DFT results

Q: What does r2SCAN+rVV10 give for the AlN (0001) face bearing H2O on one in four first-layer Al atoms and OH on all the others, once it has adsorbed 6.0 HF/nm² (simulation cell with a 1.00 nm² cross-section parallel to the surface) (remark: a rebuilt layer, which a real surface needn't reach; from a provisional projection; the polar slab has an unscreened field; the starting surface has a lower form)?
A: The mean ICOHP of the intact Al–N back bonds before modification, for surface Al bonded to 1 F of the added atoms is -5.54 eV and the mean ICOHP of the intact Al–N back bonds after modification, for surface Al bonded to 1 added F is -5.59 eV.

Task: estimate the r2SCAN+rVV10 result for H/β-Si3N4(0001) (reconstructed, no other adsorbates, H coverage 2.7 nm⁻²) (simulation cell with a 1.50 nm² cross-section parallel to the surface) (remark: from a provisional projection).
Answer: mean ICOHP of the intact Si–N back bonds before modification, for surface Si bonded to 1 H of the added atoms -9.23 eV and mean ICOHP of the intact Si–N back bonds after modification, for surface Si bonded to 1 added H -7.47 eV